According to binary-encounter-Bethe (BEB) theory on G0W0 levels//ωB97X-D3(BJ), gaseous In(dmp) (name: (3-dimethylaminopropyl)indium) (remark: not checked against measurements) has a total electron-impact ionization cross section at 8 eV of 0.620 Å², a total electron-impact ionization cross section at 10 eV of 1.56 Å², a total electron-impact ionization cross section at 12 eV of 2.64 Å², a total electron-impact ionization cross section at 15 eV of 5.01 Å², a total electron-impact ionization cross section at 20 eV of 9.58 Å² and a total electron-impact ionization cross section at 30 eV of 16.2 Å². At the RPBE on r²SCAN geometries level, Cd solute in IrSi (iridium silicide) in #62 (chemical potentials bounded by the elemental phases or spontaneous vacancy formation, competing compounds not considered) (remark: the same calculation in r2SCAN missed its lab check; this route is in doubt) shows an equilibrium activation energy for diffusion by the Si vacancy mechanism, relative to its most stable site (Ir-rich limit) of 2.78 eV and a Q (V_Si mechanism, equilibrium, Si-rich, from the most stable site) of 6.42 eV. According to transition-state theory on HSE06-D3(BJ)//r²SCAN+rVV10, the etch step (*NH)SiF(CH3)2 + HF(g) + H2O(g) → *NH2 + H2O(g) + SiF2(CH3)2(g) (HF breaking the last Si-N back bond, with H2O as the proton's relay) on α-cristobalite SiO2 cut along the (101) plane and hydroxylated to 4.9 Q³ Si–OH groups per nm² (1.63 nm² supercell) (remark: r2SCAN+rVV10 missed its lab check on barriers; a higher saddle may lie on the way; the products lie above the transition state) has a log10 of the rate constant in s⁻¹ for reaction from the adsorbed state at 25 °C of -1.5, a log10 of the rate constant in s⁻¹ for reaction from the adsorbed state at 250 °C of 4.4 and a log10 of the rate constant in s⁻¹ for reaction from the adsorbed state at 600 °C of 7.5. At the ωB97M-V/C-PCM//B3LYP-D4 level, aqueous Sn–N bond cleavage by H2O2 (O–O bond intact) in the SnF3-NHSn(OH)3 cluster model of an oxidized tin nitride surface (plus 3 explicit H2O, etchant conc. 1 M, route beginning with attachment of the incoming group to the metal) (remark: this method missed its lab check; the change with temperature is unreliable; the metal has fewer neighbors than in many solids, so may react far more easily than its film; the metal may hold too few waters; ωB97M-V's barriers on metals are below measured ones; forms with a further bridge, which can be much lower, were left out) shows a log10(k_Eyring/s⁻¹) per bond at 80 °C with 1 mol/L etchant of 0.0. At the PBEsol on r²SCAN geometries level, the recoil ejection of Cl from the surface of initially bare cubic TaN(100), then modified (N replaced by 3 Cl: 2.6 per nm²) (0.77 nm² slab at 0 K, outermost Cl launched along the outward normal, 1 bond to substrate Ta) (remark: not checked against measurements; may be of another electronic state than r2SCAN's) shows an unrelaxed removal energy of neutral Cl (all atoms fixed) of 4.53 eV. At the HSE06 level, As on N's site next to interstitial Ga in wurtzite GaN in P63mc (in its lowest form at each charge) (remark: not checked against measurements) shows a shift of the defect formation energy on -1.5% hydrostatic volume change, q = +3, Fermi level pinned at the valence band maximum of 588 meV, a shift of the defect formation energy on +1.5% hydrostatic volume change, q = +3, Fermi level pinned at the valence band maximum of -573 meV, a change in defect formation energy at -2% biaxial strain in the (001) plane for charge state +3, with the Fermi level at the VBM of 1379 meV, a change in defect formation energy at +2% biaxial strain in the (001) plane for charge state +3, with the Fermi level at the VBM of -896 meV, a ΔE_form (-1% strain, uniaxial stress ∥ [100], q = +3, E_F at VBM, most stable orientation) of 332 meV and a ΔE_form (+1% strain, uniaxial stress ∥ [100], q = +3, E_F at VBM, most stable orientation) of -130 meV. According to r2SCAN, a Ga atom (bonded to 4 O at 1.83 to 1.86 Å) (the higher in coupling of 2 such) in amorphous Ga-Zn oxide (Ga:Zn = 1:5) (defect-free, quenched sample 4) (remark: such values missed their lab check; a learned potential made the glass) has a ⁷¹Ga quadrupole coupling C_Q (eQV_zz/h) of -13.4 MHz and a quadrupolar asymmetry parameter η_Q of 0.82. According to PBEsol on rescaled r²SCAN geometries, the B interstitial in TiAlN2 (titanium aluminum nitride) in #141 (B2H6/H2 atmosphere at 1 bar per gas, in the absence of compound formation) (remark: not checked against measurements) has a log10 of the equilibrium concentration of dissolved B in atoms per host atom at 100 °C of -63.1, a log10 of the equilibrium concentration of dissolved B in atoms per host atom at 400 °C of -32.7 and a log10 of the equilibrium concentration of dissolved B in atoms per host atom at 800 °C of -18.5. At the r²SCAN+rVV10//rev-vdW-DF2 level, the reaction RuCp2(g) → Ru(s) + 5 C2H2(g) (remark: this method missed its lab check, putting depositions too far uphill) shows an E_elec(products) − E_elec(reactants) of 11.21 eV, a free energy of reaction, ΔG_r, at 200 °C and a partial pressure of 1 bar for each gas of 7.38 eV, a free energy of reaction, ΔG_r, at 300 °C and a partial pressure of 1 bar for each gas of 6.67 eV and a free energy of reaction, ΔG_r, at 400 °C and a partial pressure of 1 bar for each gas of 5.96 eV. At the HSE06 level, a C dopant on a B site paired with an O dopant on a N site in BN in #216 (lowest-energy configuration for each charge state) (remark: not checked against measurements) shows an ε(+/0) − E_v of 4.17 eV, a pressure derivative of the (+1/0) level position above the valence-band maximum of 2 meV/GPa and a pressure dependence of the (+1/0) level depth below E_C, d(E_C − E_T)/dP of 1 meV/GPa. According to HSE06, a Pd dopant on a Ga site in GaAs (gallium arsenide) (charge -1, spin 1, about C3v symmetry, nucleus: As with 4 Ga at 2.44 to 2.45 Å, 6.25 Å from the atom with the most spin, mean of 3 alike) (remark: the ground state is unsure; sensitive to the k-mesh; the isotropic part lacks core polarization; in a test radical the isotropic part was over 25% off the all-electron value) has a principal HFCC A(⁷⁵As), smallest in magnitude of 7.13 MHz, an intermediate-magnitude principal value of the ⁷⁵As hyperfine tensor of 7.36 MHz and a principal HFCC A(⁷⁵As), greatest in magnitude of 14.5 MHz. According to transition-state theory on r²SCAN+rVV10, the reaction GaCl3(g) → GaCl2* + Cl* (dissociative adsorption; GaCl2 goes to the P atom and Cl to the Ga atom) at two bonded surface atoms (bare Ga and bare P) on pristine (110) facet of GaP (1.25 nm² surface cell) (remark: this method missed its lab check on barriers) has a log10 of the rate constant (s⁻¹) for reaction from the adsorbed state at 400 °C of 6.8, a log10 of the rate constant (s⁻¹) for reaction from the adsorbed state at 550 °C of 8.0 and a log10 of the rate constant (s⁻¹) for reaction from the adsorbed state at 700 °C of 8.8.